| Crystal | Case | Functional | Remark | Result |
|---|---|---|---|---|
| bare Cu(111) | O atom (in C4FeO4; bonded to C; one of 4 alike) of reacted Fe(CO)5 (split into C4FeO4 (on Cu) and CO (on Cu)), coverage 1.14 per nm² | r2SCAN+rVV10 | other products may be lower | O–C bond length 1.17 Å; height above the topmost non-hydrogen atom of the adsorbate-free surface 2.5 Å |
| amorphous Al2O3 with 7.2 OH per nm² | reaction MoCl5 → MoCl4* + Cl* at a full inhibitor layer of iodoethane (bound by EtI + H* → C2H5* + HI; 4.5 per nm²), less one molecule per cell,, 1.11 nm² cell, gas at 10 Pa | transition-state theory on rev-vdW-DF2//r2SCAN+rVV10 | not checked against measurements; a higher saddle may lie on the way; an unconfirmed saddle; one patch of a glass that a learned potential made; the slab has a lower form; with estimated vibrations | Arrhenius activation energy of the surface reaction starting from the adsorbed state at 400 °C 0.45 eV; log10 of the first-order rate constant for reaction of the adsorbed species, in s⁻¹, at 400 °C 8.6; log10 of the gross forward rate per site in s⁻¹ at 400 °C, not corrected for the reverse reaction -0.3 |
| In-Ga-Zn oxide (amorphous, 1:3:2 metal atomic ratio) | O atom (bonded to 2 In, 1 Ga and 1 Zn; 3.16 Å from the defect) at interstitial H (charge -1; as H on metal; nearest metals In at 1.7 Å, Zn at 1.9 Å, Ga at 2.3 Å, Ga at 2.9 Å and In at 3.3 Å) | r²SCAN | such values missed their lab check; a learned potential made the glass; usually not the lowest form at this charge | ¹⁷O quadrupole coupling constant (C_Q) 1.75 MHz; EFG asymmetry parameter η 0.65 |
| formation of [SiH3]⁻ together with rearranged [NiPr2]⁺ by electron impact on SiH3(NiPr2)(g) | - | ωB97M-V//ωB97X-D3(BJ) | not checked against measurements | reaction threshold energy from thermochemistry at 0 K 7.44 eV |
| reaction Ta(cyclo[CCHCHCHCH])(Cp)* → Ta(Cp)* + cyclo[CCHCHCHCH]* on Si-terminated TaSi2(10-12) | - | r2SCAN+rVV10//rev-vdW-DF2 | the same calculation in rev-vdW-DF2 missed its lab check | activation energy from the adsorbed reactant 1.03 eV |
| polar orthorhombic (Pca21) Hf0.5Zr0.5O2 with Sc on 12.5% of the cation sites and Ta on 12.5% of the cation sites | cell relaxed to zero stress, single Hf12Zr12Sc4Ta4O64 SQS, lowest-energy polarization inversion path found with no imposed uniformity, 32 f.u. | r2SCAN+rVV10 | not checked against measurements; the saddle is unconfirmed | polarization reversal barrier 39.7 meV per formula unit |
| InGaZnO4 (amorphous, low density, 4.75 g/cm³) | In atom (neighbours O at 2.05, 2.10, 2.12, 2.13 and 2.19 Å; nearest metal Ga at 2.84 Å), defect-free, melt-quenched sample 1 | LAK ΔSCF on r2SCAN geometries | not checked against measurements; a learned potential made the glass | In 3d chemical shift in binding energy, referenced to the average of all In sites in the defect-free film -0.07 eV |
| the gas-phase dissociation MoSF2 → MoSF + F | - | r2SCAN-D4//ωB97X-D3(BJ) | not checked against measurements | bond dissociation energy (BDE) at 0 K 5.42 eV |